Calculated properties

baddeleyite (zirconium oxide), V(O)-Cl(O) associate, charge 0, spin 1/2, on the O site with 3 Zr at a mean 2.09 Å and the O site with 3 Zr at a mean 2.09 Å, about C1 symmetry; HSE06; net spin on all the Cl atoms: 0.03 electrons; net spin on all the O atoms: 0.26 electrons; net spin on all the Zr atoms: 0.71 electrons
clean Si(111)-(2×2) adatom–rest-atom surface, Cl atom (in CH3AlCl; bonded to Al, and to Si of the surface) of reacted AlMe2Cl (split into CH3AlCl (on Si) and CH3 (on Si)), coverage 0.65 per nm²; HSE06 ΔSCF on r2SCAN+rVV10 geometries (remark: its lab check passed, but had no case like this; the real surface's full reconstruction is left out; other products may be lower); core-level Cl 2p3/2 binding energy (from the vacuum level of the adsorbate-free surface, calibrated to one measured line): 204.63 eV
wurtzite-phase Al0.67Sc0.33N(0001) layer between two molybdenum (110) contacts held at the same potential, 8 cation planes thick, ordered alloy with zigzag chains of the rarer cation, bcc Mo strained to fit the film, single domain, with Ga in place of all the outermost cations at its top interface, polarized away from the top interface; PBEsol on r2SCAN+rVV10 geometries (remark: not checked against measurements; an interface reacted); out-of-plane electric field in the film (negative if it opposes the polarization): 4.5 MV/cm
β-Si3N4(0001):NH2,NH (6.0 and 6.0 nm⁻²) with 0.7 nm⁻² HCl then added, recoil ejection of Si(NH3) from the surface, kick along the outward normal to the group Si(NH3) as a whole, which has 3 Si-N bonds to the surface and whose Si lies 2.70 Å below the highest atom, 1.50 nm² cell at 0 K; r2SCAN molecular dynamics (remark: not checked against measurements); outward kinetic energy left to the Si once it has escaped (estimated after a recoil of 33.18 eV): 1.34 eV; outward kinetic energy left to the Si once it has escaped (estimated after a recoil of 35.01 eV): 3.32 eV
amorphous GaZnO_x (Ga/Zn = 1/1), O atom (neighbours Ga at 1.81 Å (which has 4 O), Zn at 1.91 Å (4 O), Zn at 1.96 Å (4 O); 2.28 Å from the defect) at an O vacancy (charge +2; the missing O was bonded to 2 Ga and 1 Zn; nearest metals Ga at 2.0 Å, Ga at 2.1 Å, Zn at 2.1 Å, Ga at 2.2 Å and Ga at 3.2 Å); LAK ΔSCF on r2SCAN geometries (remark: not checked against measurements; a learned potential made the glass; includes a lasting rearrangement of the glass; without the cell's charged background, about 0.2 eV higher per unit of positive charge); core-level O 1s binding-energy shift (relative to its element's mean in the defect-free film): -0.34 eV
4-layer stack of WSi2N4 in AbBcBbA CaAbAaC AbBcBbA BcCaCcB stacking, sites lettered from the bottom, anions in capitals; r2SCAN+rVV10 (remark: not checked against measurements); valence band maximum relative to the vacuum above (at Γ): -4.922 eV; share of the valence band maximum on layer 1 from the bottom: 6 %; share of the valence band maximum on layer 2 from the bottom: 87 %; share of the valence band maximum on layer 3 from the bottom: 7 %; share of the valence band maximum on layer 4 from the bottom: 0.00 %; conduction band minimum relative to the vacuum above (at K): -2.960 eV
zinc-blende InP (F-43m), N on P's site next to a vacancy of P, charge +1, C1 symmetry, local vibrational mode: the 2nd highest of 3; r2SCAN (remark: the structure may be metastable in r2SCAN); harmonic wavenumber: 424 cm-1; harmonic wavenumber (64-site cell, one k-point): 417 cm-1; harmonic wavenumber (¹⁵N in place of ¹⁴N at the defect's N): 411 cm-1
Cl-modified α-quartz SiO2(0001) with Cl in place of 9.7 OH per nm², on a surface of 9.7 geminal silanols per nm², 1.44 nm² cell; RPBE//r2SCAN+rVV10 (remark: a rebuilt layer, which a real surface needn't reach); shift of the vacuum level from the unmodified surface (against the potential deep in the slab): 0.47 eV
m-hafnium dioxide, Si(Hf)-C(O) associate, on the O site with 4 Hf neighbours at a mean 2.20 Å, net spin 1 μB at charge -1 and 0 μB at charge -2; DD-r2SCAN (remark: one charge is never the lowest (negative U)); transition level above valence band (-1/-2): 3.93 eV; transition level below conduction band (-1/-2): 2.65 eV
hexagonal lanthanum(III) oxide (P-3m1, #164), Sb(La), net spin 1 μB at charge -1 and 0 μB at charge -2, in a metastable form at charge -2; DD-r2SCAN + one-dimensional multiphonon theory with HSE06 coupling (remark: one charge is never the lowest (negative U); such values missed their lab check badly, and real capture can be far faster); direct multiphonon capture cross-section at 300 K (electron capture at charge -1): 2.1e-17 cm²
amorphous GaZnO_x (Ga/Zn = 5/1), Ga atom (bonded to 4 O at 1.82 to 1.86 Å), defect-free, quenched sample 7; r2SCAN (remark: such values missed their lab check; a learned potential made the glass); quadrupole coupling C_Q of ⁷¹Ga: -9.5 MHz; field-gradient asymmetry η: 0.29
RhSi (Pnma), Sb on Si's site; RPBE on r2SCAN geometries (remark: not checked against measurements); solution energy (against bulk Sb and bulk Si): 1.41 eV
hexagonal ruthenium metal (Ru) (P63/mmc, #194), substitutional Si-Si pair on Ru sites, 96-site supercell, 2.84 Å apart, on lattice sites 2.65 Å apart, sharing 4 host neighbours; PBEsol on rescaled r2SCAN geometries (remark: the same calculation in r2SCAN missed its lab check on indium's pairs in Cu and Ag; the interaction reaches far, so further shells and periodic images may matter; may not be converged with the k-mesh); binding energy (positive if they attract): 0.014 eV
tetragonal ditungsten nitride (W2N) (I41/amd, #141), freestanding 1.13 nm thick membrane with (101) surface orientation, made, 18 atomic layers, both faces W-terminated and cut 0.94 Å above the next N/W layer; r2SCAN (remark: this method missed its lab check on elements' work functions; magnetic here, unlike the bulk, perhaps spuriously); work function: 4.55 eV
CdTe (F-43m) with N replacing 6.25% of the Te atoms (9.0×10²⁰ cm⁻³), periodic array of neutral dopants, at the undoped r2SCAN+rVV10 lattice, no spin-orbit coupling; LAK on r2SCAN geometries (remark: not checked against measurements); Fermi level below the valence band edge (undoped host with as many holes in jellium): 0.195 eV
amorphous In-Zn oxide (In:Zn = 5:1), O atom (bonded to 4 In; 3.55 Å from the defect) (the lower in coupling of 2 such) at interstitial H (charge -1; as H on metal; nearest metals In at 1.8 Å, Zn at 1.9 Å, In at 2.8 Å, Zn at 2.9 Å and In at 2.9 Å); LAK on r2SCAN geometries (remark: such values missed their lab check; a learned potential made the glass; usually not the lowest form at this charge); quadrupole coupling C_Q of ¹⁷O: 0.95 MHz
cubic gallium(III) phosphide (GaP) (F-43m, #216), in shear on (111) along [11-2], other stresses relaxed; r2SCAN; strain normal to the plane (at 21% shear strain): 0.1 %; strain normal to the plane (at 24.5% shear strain): 0.0 %; strain normal to the plane (at 28% shear strain): -0.2 %; strain normal to the plane (at 31.5% shear strain): -0.4 %; strain normal to the plane (at 35% shear strain): -0.8 %; strain normal to the plane (at 38.5% shear strain): -1.2 %
Ge(001)-(2×1), bare except at the reaction site, reaction GaCH3* → Ga* + CH3* (decomposition of an adsorbed fragment; the group's CH3 moves to a surface Ge atom that is two bonds from its site) bridging the two atoms of one dimer (Ge and Ge), 2.56 nm² cell; rev-vdW-DF2//r2SCAN+rVV10 (remark: r2SCAN+rVV10 missed its lab check on barriers; the surface rearranged as it relaxed); activation barrier (from the start of the path): 0.83 eV; reverse barrier: 1.44 eV
monoclinic HfO2, space group P21/c, doped with lutetium (6.25% of cation sites) and containing 1.56% compensating oxygen vacancies, clamped to the polar phase's (111) plane at 0% biaxial strain, in its own lowest orientation, one quasi-random Hf30Lu2O63 cell; HSE06 on r2SCAN+rVV10 geometries (remark: not checked against measurements; the monoclinic phase is strongly distorted); highest filled level relative to the polar Pca21 film's (aligned at the anions): -0.10 eV; lowest empty level relative to the polar Pca21 film's (aligned at the anions): 0.24 eV
aqueous cleavage of the Si-O bond of SiH2(SiH3)-OH (a cluster model of silicon) by acid hydrolysis with H3O⁺, 3 further explicit waters, etchant at 1 mol/L, associative path; LC-ωPBE-D3(BJ)/SMD//B3LYP-D4 (remark: this method missed its lab check; probably too high, as the hydronium must stay beside the bond); Gibbs energy barrier at 25 °C (largest rise from the reactants or any minimum reached first): 50.6 kJ/mol; log10 of the Eyring rate per bond in s⁻¹ (25 °C, 1 mol/L of etchant): 3.9
tetragonal titanium monoaluminide (TiAl) (P4/mmm, #123), L10 structure, in biaxial tension in (110), equal strains in the plane, free along its normal; r2SCAN (remark: past the first instability in r2SCAN); stiffness of the softest long-wavelength acoustic wave (at 6% biaxial strain): 20.5 GPa; stiffness of the softest long-wavelength acoustic wave (at 8% biaxial strain): 12.6 GPa; stiffness of the softest long-wavelength acoustic wave (at 12% biaxial strain): 3.5 GPa; stiffness of the softest long-wavelength acoustic wave (at 18% biaxial strain): 1.2 GPa
reactant complex of the gas-phase abstraction Ti(N(CH3)2)2Cl2 + NH2 → Ti(CH3NCH2)(N(CH3)2)Cl2 + NH3, doublet; PBE0-D3(BJ)//ωB97X-D3(BJ) (remark: not checked against measurements); enthalpy at 298 K relative to the separated reactants: -44.2 kJ/mol
the reaction Ta(CH3)3Cl2* → Ta(CH2)(CH3)2Cl2* + H* on Al-terminated Al3Ta(110) precovered with 7.2 CH3 per nm², 1.4 nm² cell; optB88-vdW//rev-vdW-DF2 (remark: the same calculation in rev-vdW-DF2 missed its lab check on clean surfaces' barriers; the layer has a lower arrangement that the search missed; a lower path may have been missed); activation barrier from the adsorbed reactant: 1.82 eV; energy of the transition state relative to the gas-phase reactant: 1.33 eV
hexagonal niobium mononitride (NbN) (P-6m2, #187), interstitial Cr diffusion; r2SCAN (remark: not checked against measurements); migration barrier (in all three dimensions): 2.77 eV; solution energy at the highest saddle (against bulk Cr): 10.59 eV